DFT results

formula; case; method; remark; initial-state O 1s binding-energy shift (relative to its element's mean in the defect-free film) [eV]; initial-state O 1s binding-energy shift (relative to the same atom without the defect) [eV]
non-crystalline In–Ga–Zn oxide with [In]:[Ga]:[Zn] = 1:2:1; "O atom (bonded to 1 In and 2 Ga; 3.21 Å from the defect) at interstitial H (charge +1; as a hydroxyl; nearest metals Ga at 2.3 Å, Ga at 2.6 Å, In at 2.7 Å, Ga at 2.8 Å and In at 3.0 Å)"; r²SCAN; "not checked against measurements; a learned potential made the glass; without the cell's charged background, about 0.2 eV higher per unit of positive charge; with the core hole its sign may differ"; 0.17; 0.19
amorphous Ga-Zn oxide (Ga:Zn = 5:1); "O atom (bonded to 3 Ga; 3.15 Å from the defect) at interstitial H (charge -1; as H on metal; nearest metals Ga at 1.6 Å, Ga at 2.6 Å, Ga at 2.7 Å, Ga at 2.8 Å and Zn at 2.9 Å)"; r²SCAN; "not checked against measurements; a learned potential made the glass; usually not the lowest form at this charge; without the cell's charged background, about 0.2 eV higher per unit of positive charge; with the core hole its sign may differ"; 0.30; 0.05
amorphous In-Ga oxide (In:Ga = 2:1); "O atom (bonded to 1 In and 2 Ga; 3.47 Å from the defect) at interstitial H (charge -1; as H on metal; nearest metals In at 1.8 Å, Ga at 2.5 Å, Ga at 2.8 Å, Ga at 2.9 Å and Ga at 3.0 Å)"; r²SCAN; "not checked against measurements; a learned potential made the glass; usually not the lowest form at this charge; includes a lasting rearrangement of the glass; without the cell's charged background, about 0.2 eV higher per unit of positive charge; with the core hole its sign may differ"; 0.52; 0.24
non-crystalline In–Ga–Zn oxide with [In]:[Ga]:[Zn] = 3:2:1; "O atom (bonded to 2 Ga and 1 Zn; 2.23 Å from the defect) at interstitial H (charge +1; as a hydroxyl; nearest metals Ga at 2.4 Å, Zn at 2.7 Å, In at 2.7 Å, Ga at 2.8 Å and In at 3.2 Å)"; r²SCAN; "not checked against measurements; a learned potential made the glass; without the cell's charged background, about 0.2 eV higher per unit of positive charge; with the core hole its sign may differ"; 0.40; 0.10